{"formula": "ScPtGa", "sg": "Pnma, no. 62", "case": "Ti replacing Sc (Ti_Sc), sublattice concentration 1/8", "xc": "OFR2", "electronic density of states near the Fermi level (within about 0.4 eV) [states/eV per atom]": 0.500}
{"formula": "ZrNbRu2(110) slab", "sg": "Fm-3m, no. 225", "case": "film 9.0 angstroms in thickness", "xc": "HSE06", "remark": "doubtful: it includes the strain energy of another functional's geometry", "surface energy [J/m^2]": 1.99}
{"formula": "HfTa2MoC4(010) slab", "sg": "C2/m, no. 12", "case": "film 6.3 angstroms in thickness", "xc": "r2SCAN", "workfunction [eV]": 3.99}
{"formula": "MgHg4Se5", "sg": "I-4m2", "case": "(100) surface, 8.7 Å film", "xc": "HSE06", "calculated minimum direct band gap [eV]": 1.520}
{"formula": "Sc8As3Se4", "sg": "C2/m, no. 12", "case": "S replacing Se (S_Se) (site 1 of 3), 25% S doping", "xc": "PBEsol", "electronic density of states near the Fermi level (within about 0.4 eV) [states/eV per atom]": 0.455}
{"formula": "Ta2VRh3Ni6", "sg": "C2/m, no. 12", "xc": "PBEsol", "V/N [Å³ per atom]": 12.4}
{"formula": "Zn8S5Se3", "sg": "Pmm2, no. 25", "case": "Br replacing Se (Br_Se) (site 2 of 2), sublattice concentration 1/6", "xc": "PET-OMat-S (machine-learned potential)", "substitution energy E_sub [eV]": 0.68}
{"formula": "Ca2Y2Au3", "sg": "R-3m, no. 166", "xc": "MVS", "electronic density of states near the Fermi level (within about 0.4 eV) [states/eV per atom]": 0.718}
{"formula": "SrPdSi3(100) slab", "sg": "I4mm, no. 107", "case": "film 8.5 angstroms in thickness", "xc": "HSE06", "calculated VBM–CBM gap [eV]": 0.00}
{"formula": "Ti3SiO8", "sg": "Immm", "xc": "MACE-MPA-0 (machine-learned potential)", "B0 [GPa]": 220}
{"formula": "Sr2AgGa4Ge3", "sg": "C222", "xc": "SOGGA", "electronic density of states near the Fermi level (within about 0.4 eV) [states/eV per atom]": 0.302}
{"formula": "Nb4IrPd3Si4", "sg": "Pm, no. 6", "case": "neutral Pd-on-Nb antisite (Pd_Nb) (site 2 of 4), calculated in a cell of 24 atoms", "xc": "r2SCAN+SOC", "electronic density of states near the Fermi level (within about 0.4 eV) [states/eV per atom]": 0.493}
{"formula": "PtCuAl6", "sg": "Pmmm, no. 47", "case": "Zn replacing Al (Zn_Al) (site 1 of 3), sublattice concentration 1/24", "xc": "r2SCAN", "electronic density of states near the Fermi level (within about 0.4 eV) [states/eV per atom]": 0.352}
{"formula": "CdAs2", "sg": "I4122", "case": "Ca substituting for Cd, 1 in 16", "xc": "HSE06", "substitution energy E_sub [eV]": -1.61}
{"formula": "Nb2ZrVB3", "sg": "Cm, no. 8", "xc": "HSE06", "B0 [GPa]": 182}
{"formula": "Ti3AlB4", "sg": "Pmmm, no. 47", "case": "Cd replacing Al (Cd_Al), sublattice concentration 1/4", "xc": "PET-MAD-S 1.6 (machine-learned potential)", "substitution energy E_sub [eV]": 1.20}